RPBE//r²SCAN+rVV10 gives the removal of one surface atom as ZnF2(g) on initially clean wurtzite ZnO(10-10) surface after adsorption of 1.5 HF molecules per nm² (in-plane supercell area: 1.34 nm2) (remark: not checked against measurements; an upper bound) a ΔE_removal at the most favorable site found, with any ligands drawn from the surface of 2.26 eV. HSE06-D3(BJ)//r²SCAN+rVV10 predicts that the reaction [C2H3O2]* + Mo(NMe2)4 → NMe2* + [C2H3O2]Mo(NMe2)3 (Mo(NMe2)4 = tetrakis(dimethylamido)molybdenum) at a full inhibitor layer of acetic acid (bound by AcOH + OH* → C2H3O2* + H2O; 3.4 per nm²) on amorphous SiO2 film surface with an areal OH density of 4.1/nm² (1.45 nm² periodic slab model) (remark: not checked against measurements; an unconfirmed saddle; one patch of a glass that a learned potential made; the slab has a lower form) has a saddle-point energy relative to the isolated reactants of 0.04 eV and an activation barrier from the adsorbed state of 0.55 eV. RPBE//r²SCAN+rVV10 gives the reaction Cl* + H* → HCl(g) (recombinative desorption) at the two atoms of one dimer (Si-Cl and Si-H) on otherwise H-terminated Si0.5Ge0.5(001)-(2×1), coherently strained to Si (−2.0% strain) (2.36 nm² simulation cell) (remark: r2SCAN+rVV10 missed its lab check on barriers; no saddle was found; one random arrangement of the alloy) a forward activation energy of 2.39 eV. LAK on r²SCAN geometries gives Ga-doped Ge (Fd-3m, 2.0×10²⁰ cm⁻³, 0.463 at.% substitutional Ga) (periodic charge-neutral doping, pristine r2SCAN lattice constants, SOC not included, using the L-valley conduction band edge) (remark: not checked against measurements) a Fermi level depth below the valence band maximum (undoped host, rigid-band approximation, same hole concentration) of 0.150 eV and a DOS at the Fermi level in the rigid-band approximation (undoped host, same hole density) of 2.1e+21 per eV per cm³.